{"compound": "trigonal S2 Se4 Ta1 V2", "space_group": "P3m1, #156", "method": "r2SCAN+rVV10", "computed band gap in the presence of spin-orbit coupling [eV]": 0.00}
{"compound": "monoclinic Be1 Cl5 Cs1 Pb1", "space_group": "C2/c, #15", "method": "r2SCAN+rVV10", "principal EFG component Vzz at the Cs site [×10²¹ V/m²]": -8.94, "asymmetry parameter η of the Cs EFG tensor": 0.75, "Cs quadrupolar coupling constant CQ (absolute value) [MHz]": 0.741, "highest nuclear quadrupole resonance frequency of cesium [MHz]": 0.149, "principal EFG component Vzz at the Pb site [×10²¹ V/m²]": -27.0, "asymmetry parameter η of the Pb EFG tensor": 0.42}